Calculated properties

r2SCAN with HSE06 band edges run on Pb6B10O21 (P-1), Vac_B center, site 2i at 0.28 0.83 0.24 (remark: further charges may be stable) finished: (1+/0) defect level above the top of the valence band = 1.42 eV, (1+/0) defect level below the bottom of the conduction band = 2.94 eV, (2−/3−) defect level above the top of the valence band = 1.91 eV, (2−/3−) defect level below the bottom of the conduction band = 2.45 eV
HSE run on Al3Sr3Ge2SbO14 (P321), Mg_Al center finished: (0/1−) defect level above the top of the valence band = 1.12 eV, (0/1−) defect level below the bottom of the conduction band = 4.35 eV
HSE run on hafnon (hafnium silicate), Vac_Hf center (remark: v_Hf(-4) may not be converged) finished: (2−/4−) defect level above the top of the valence band = 2.14 eV, (2−/4−) defect level below the bottom of the conduction band = 5.10 eV
r2SCAN with HSE06 band edges run on Cu2B2SeS3 (C2), Si_B center finished: (1+/1−) defect level above the top of the valence band = 2.03 eV, (1+/1−) defect level below the bottom of the conduction band = 0.54 eV
r2SCAN with HSE06 band edges run on Hf2ON2 (P1), Si_N center, site 1a at 0.74 0.49 0.95 (remark: further charges may be stable) finished: (3+/1+) defect level above the top of the valence band = 1.57 eV, (3+/1+) defect level below the bottom of the conduction band = 1.59 eV, (1+/0) defect level above the top of the valence band = 2.78 eV, (1+/0) defect level below the bottom of the conduction band = 0.38 eV, (0/1−) defect level above the top of the valence band = 2.97 eV, (0/1−) defect level below the bottom of the conduction band = 0.19 eV
DD-RSH-CAM run on DyNaSe2 (R-3m), Zr_Dy center (remark: further charges may be stable; 4f levels left out) finished: (1+/0) defect level above the top of the valence band = 2.38 eV, (1+/0) defect level below the bottom of the conduction band = 0.72 eV, (0/1−) defect level above the top of the valence band = 3.05 eV, (0/1−) defect level below the bottom of the conduction band = 0.05 eV
HSE run on Ga5Sc3O12 (Ia-3d), Vac_Ga center, site 24d at 0.38 0 0.25 finished: (3+/2+) defect level above the top of the valence band = 1.19 eV, (3+/2+) defect level below the bottom of the conduction band = 4.25 eV, (2+/1+) defect level above the top of the valence band = 1.58 eV, (2+/1+) defect level below the bottom of the conduction band = 3.87 eV, (1+/3−) defect level above the top of the valence band = 2.23 eV, (1+/3−) defect level below the bottom of the conduction band = 3.21 eV
HSE run on MgSrB2O5 (P21/c), Be_B center, site 4e at 0.18 0.09 0.43 finished: (2+/1+) defect level above the top of the valence band = 0.41 eV, (2+/1+) defect level below the bottom of the conduction band = 6.21 eV, (1+/0) defect level above the top of the valence band = 1.26 eV, (1+/0) defect level below the bottom of the conduction band = 5.36 eV, (0/1−) defect level above the top of the valence band = 1.44 eV, (0/1−) defect level below the bottom of the conduction band = 5.18 eV
HSE run on ZnMg2S3 (Cc), F_S center, site 4a at 0.38 0.24 0.62 (remark: further charges may be stable) finished: (1+/1−) defect level above the top of the valence band = 3.31 eV, (1+/1−) defect level below the bottom of the conduction band = 0.79 eV
r2SCAN with HSE06 band edges run on benitoite-type MgKP3O9, K_Mg center (remark: further charges may be stable) finished: (0/1−) defect level above the top of the valence band = 1.71 eV, (0/1−) defect level below the bottom of the conduction band = 5.31 eV
HSE run on Zn4Se3S (R3m), Ni on Zn's site, site 3a at 0 0 0.25 finished: (0/1−) defect level above the top of the valence band = 1.85 eV, (0/1−) defect level below the bottom of the conduction band = 0.62 eV
DD-RSH-CAM run on laurionite-type lead hydroxyiodide, Vac_O center finished: (2+/0) defect level above the top of the valence band = 1.62 eV, (2+/0) defect level below the bottom of the conduction band = 2.61 eV, (0/2−) defect level above the top of the valence band = 3.72 eV, (0/2−) defect level below the bottom of the conduction band = 0.51 eV
r²SCAN run on 4H-SiC (P63mc), Cl on C's site next to P on Si's site (remark: Cl_C–P_Si(+4) may not be converged) finished: (4+/3+) defect level above the top of the valence band = -0.23 eV
r2SCAN+rVV10 with HSE06 band edges run on Ca5Bi3F (I4/mcm), Dy on Ca's site, site 4c at 0 0 0 (remark: 4f levels left out) finished: (1+/0) defect level above the top of the valence band = 0.42 eV, (1+/0) defect level below the bottom of the conduction band = 0.01 eV
HSE run on Ba2CaAl2P4 (C2/m), O on P's site, site 4i at 0.47 0 0.25 finished: (1+/0) defect level above the top of the valence band = 1.00 eV, (1+/0) defect level below the bottom of the conduction band = 0.02 eV
HSE run on yttrium metaborate (Ibam), Zr_Y center finished: (1+/0) defect level above the top of the valence band = 4.34 eV, (1+/0) defect level below the bottom of the conduction band = 2.59 eV